Q: What does HSE give for Ba3CaO4 (space group Amm2)?
A: The high-frequency relative permittivity is 3.58, the real part of the refractive index is 1.89, the birefringence magnitude is 0.018, the sub-gap reflectivity R is 0.095 and the electronic polarizability αe is 17.7 Å³ per formula unit.